[r²SCAN] Fe2IrCo5 (I4/mmm): density of states N(E) averaged over approximately E_F ± 0.4 eV = 0.676 states/eV per atom, spin polarisation near the Fermi level = -62.77 %, maximum atom-resolved spin moment = 3.007 μ_B
[GGA-PBEsol] Zr3NbN3 (Cmcm), (001) face, 4.6 Å thin film: surface energy γ = 1.76 J/m2